Q: What does PET-OMat-S (machine-learned potential) give for CrPt₁₂Zn₃ (#123) (under biaxial strain of -0.5% in the (001) plane)?
A: The elastic strain energy is 0.429 meV atom⁻¹ and the average in-plane normal stress (+ tensile, − compressive) is -0.940 GPa.

Q: What does PBEsol+DMFT give for ZrMn₂Zn₃ (#123) (-3% (001) biaxial strain, out-of-plane dimension fixed)?
A: The largest screened d-shell local moment in the paramagnetic phase is 3.166 Bohr magnetons and the largest equal-time local magnetic moment of any d shell is 3.368 Bohr magnetons.

Q: What does SCAN+rVV10 give for AgHgF₅ (#71) (remark: doubtful: it includes the strain energy of another functional's geometry)?
A: The formation energy from the elements is -1.3 eV per atom.

Q: What does HISS give for LaGa₂ (#191)?
A: The calculated energy band gap is 0.0 eV.
In the lab, it shows a band gap of 0 eV (a metal, no gap).

Task: estimate the HSE06+D3 result for C4H3N3 (Pc) (+1.5% uniaxial strain along [001]) (remark: doubtful).
Answer: directional harmonic mean hole mass ⟨1/mh*⟩⁻¹ 6.335 mₑ

Q: What does PBEsol give for NbAs (Cmcm)?
A: The DOS near EF (about ±0.4 eV) is 0.488 states/eV per atom, the modulus of rigidity (Hill average) is 100.3 GPa, the VRH Young's modulus is 252.5 GPa, the Poisson's ratio (Hill) is 0.259, the longitudinal wave velocity of the polycrystalline aggregate is 6.090 km s⁻¹ and the vt (polycrystal) is 3.474 km s⁻¹.

Q: What does optB88-vdW give for ordered Ta₁.₅Nb₀.₅Mo (#139) (I4/mmm-type order, 56% pairs of dissimilar atoms) (remark: doubtful: it includes the strain energy of another functional's geometry)?
A: The energy relative to the ordered P4/mmm structure is 10.06 meV atom⁻¹.

Q: What does HSEsol give for Pt2ZrTeSe5 (Cm)?
A: The calculated energy band gap is 1.1 eV.

Task: estimate the r²SCAN result for SrNa₂S₂ (#164).
Answer: calculated energy band gap 3.6 eV

Q: What does PBEsol give for Ag₂GeS₃ (#9) (remark: doubtful: the gap is so narrow that the bands may be inverted)?
A: The directional harmonic mean hole mass ⟨1/mh*⟩⁻¹ is 0.214 mₑ.

Task: estimate the MVS result for In₃GaAl₃P₇ (#160).
Answer: calculated energy band gap 1.8 eV

Q: What does SevenNet-l3i5 (machine-learned potential) give for Fe3Ni5 (Cmmm)?
A: The modulus of rigidity (Hill average) is 72.59 GPa, the VRH Young's modulus is 195.2 GPa, the Poisson's ratio (Hill) is 0.344, the longitudinal wave velocity of the polycrystalline aggregate is 5.968 km s⁻¹, the vt (polycrystal) is 2.908 km s⁻¹ and the Debye temperature (elastic) is 435.4 K.